{"compound": "monoclinic PdTeSe", "space_group": "C2/m", "method": "DFT-PBE", "density of states within about 0.2 eV of the Fermi level [states/eV per atom]": 0.460}
{"compound": "tetragonal NiCo₂Al₆", "space_group": "P4/mmm", "system": "at 4 GPa", "method": "DFT-PBEsol", "density of states within about 0.2 eV of the Fermi level [states/eV per atom]": 0.493}
{"compound": "orthorhombic TaHf₂NbGe₄", "space_group": "Pmmm", "system": "on the lattice of TaHf2NbSi4", "method": "DFT-r2SCAN", "density of states within about 0.2 eV of the Fermi level [states/eV per atom]": 0.386}
{"compound": "monoclinic RhCoPt₂", "space_group": "C2/m", "system": "-2% uniaxial strain along [001]", "method": "DFT-PBE", "density of states within about 0.2 eV of the Fermi level [states/eV per atom]": 1.372, "mean Fermi velocity [10⁵ m/s]": 3.079, "spin polarisation near the Fermi level [%]": -16.39, "largest spin moment on one atom [μB]": 1.980}
{"compound": "cubic Zr₄C₃N", "space_group": "Pm3̄m", "method": "DFT-PBE", "density of states within about 0.2 eV of the Fermi level [states/eV per atom]": 0.197}
{"compound": "orthorhombic IrCo₂NiAl₄", "space_group": "Pmmm", "method": "DFT-PBEsol", "density of states within about 0.2 eV of the Fermi level [states/eV per atom]": 0.457, "spin polarisation near the Fermi level [%]": 11.02, "largest spin moment on one atom [μB]": 0.337}
{"compound": "orthorhombic NbMo₅IrPt", "space_group": "Pmm2", "method": "TPSS", "density of states within about 0.2 eV of the Fermi level [states/eV per atom]": 1.191}
{"compound": "monoclinic TiVGeSi₃", "space_group": "C2", "method": "SCAN", "density of states within about 0.2 eV of the Fermi level [states/eV per atom]": 0.333}
{"compound": "rocksalt ScP", "space_group": "Fm3̄m", "system": "at 4 GPa", "method": "rSCAN", "density of states within about 0.2 eV of the Fermi level [states/eV per atom]": 0.109}
{"compound": "tetragonal CsAgF₃", "space_group": "I4/mcm", "system": "+1.6% biaxial strain in the (001) plane", "method": "WC", "density of states within about 0.2 eV of the Fermi level [states/eV per atom]": 0.214, "energy relative to the unstrained cell [meV/atom]": 0.648, "mean in-plane stress, positive in tension [GPa]": 0.683}
{"compound": "hexagonal CrNiSb", "space_group": "P6̄2m", "system": "-0.5% biaxial strain in the (0001) plane", "method": "DFT-PBEsol", "density of states within about 0.2 eV of the Fermi level [states/eV per atom]": 0.478, "spin polarisation near the Fermi level [%]": 14.09, "largest spin moment on one atom [μB]": 3.067, "energy relative to the unstrained cell [meV/atom]": 0.424, "mean in-plane stress, positive in tension [GPa]": -0.672}
{"compound": "orthorhombic TiMo", "space_group": "Cmmm", "system": "-2.4% uniaxial strain along [010], other dimensions held", "method": "PBEsol+SOC", "density of states within about 0.2 eV of the Fermi level [states/eV per atom]": 1.228, "mean Fermi velocity [10⁵ m/s]": 4.381}